{"formula": "InPdPt2Mg4", "sg": "R-3m", "case": "cell parameters taken from Mg4Pt2PdAg", "xc": "PBEsol", "bulk modulus [GPa]": 123}
{"formula": "NbZr3C2N2", "sg": "R-3m", "xc": "optPBE-vdW", "ΔH_f [eV atom⁻¹]": -1.4}